{"formula": "F₆SiSr", "sg": "R3̄m", "xc": "r2SCAN", "V/N [A^3/atom]": 11.6}
{"formula": "GeTe₇Y₂", "sg": "Cmmm", "xc": "r2SCAN+D4", "V/N [A^3/atom]": 29.8}
{"formula": "Al₄PrRhSi₂", "sg": "P4/mmm", "xc": "r2SCAN+rVV10", "V/N [A^3/atom]": 17.9}
{"formula": "TiRh7", "sg": "Fm-3m", "xc": "PBEsol", "V/N [A^3/atom]": 13.6}